TaSc₃N₄ (space group P6₃/mmc)
functional: r2SCAN meta-GGA
modulus of rigidity (G): 189 GPa
Young's modulus: 455 GPa

Ni₂BaP₂ (space group I4/mmm)
functional: r2SCAN meta-GGA
modulus of rigidity (G): 41 GPa
Young's modulus: 105 GPa

SbSiTe3 (space group R-3)
functional: r2SCAN+rVV10
modulus of rigidity (G): 14 GPa
Young's modulus: 35 GPa

Mg₂O₅S (space group C2/m)
functional: r2SCAN meta-GGA
modulus of rigidity (G): 36 GPa
Young's modulus: 91 GPa

Ti3SbN (space group Pm-3m)
functional: r2SCAN meta-GGA
modulus of rigidity (G): 73 GPa
Young's modulus: 190 GPa

ordered PbSe₀.₅S₀.₅ (space group R-3m)
functional: r2SCAN+rVV10
modulus of rigidity (G): 31.6 GPa
Young's modulus: 80 GPa

ordered Hf₀.₅Ti₀.₅N (space group R-3m)
functional: r2SCAN meta-GGA
modulus of rigidity (G): 178 GPa
Young's modulus: 439 GPa

BaGaGe (space group P63/mmc)
functional: r2SCAN meta-GGA
modulus of rigidity (G): 37 GPa
Young's modulus: 87 GPa